Computed values

Task: estimate the r²SCAN with spin–orbit coupling result for positive charge carriers (holes) in RuFeP4 (P2/m) (remark: The undoped crystal's own electrons and holes change the coefficient by 10 μV/K or more up to 10¹⁹ per cm³ at 600 K and up to 10²⁰ at 900 K, and the second set's often at heavier doping and lower temperature too. Those values hang on the gap, and on giving electrons and holes the same relaxation time. r2SCAN usually makes a gap too narrow. HSE06 gives these bands a gap of 1.11 eV).
Answer: S (900 K, doping 1e+18 cm⁻³) 70 μV/K, S (900 K, doping 1e+19 cm⁻³) 136 μV/K, S (900 K, doping 1e+20 cm⁻³) 332 μV/K and S (900 K, doping 1e+21 cm⁻³) 194 μV/K

Q: What does HSE06 with spin–orbit coupling give for electrons in the conduction band of zinc tin diphosphide (P-4m2)?
A: The S (900 K, doping 1e+18 cm⁻³) is -520 μV/K, the S (900 K, doping 1e+19 cm⁻³) is -326 μV/K and the S (900 K, doping 1e+20 cm⁻³) is -157 μV/K.

Task: estimate the HSE06 with spin–orbit coupling result for holes in SnH5C2PO3 (Cc).
Answer: S (900 K, doping 1e+18 cm⁻³) 819 μV/K, S (900 K, doping 1e+19 cm⁻³) 620 μV/K, S (900 K, doping 1e+20 cm⁻³) 422 μV/K and S (900 K, doping 1e+21 cm⁻³) 221 μV/K

Q: What does HSE06 with spin–orbit coupling give for electrons in PtSnO4 (I41md)?
A: The S (900 K, doping 1e+18 cm⁻³) is -691 μV/K, the S (900 K, doping 1e+19 cm⁻³) is -494 μV/K, the S (900 K, doping 1e+20 cm⁻³) is -303 μV/K and the S (900 K, doping 1e+21 cm⁻³) is -151 μV/K.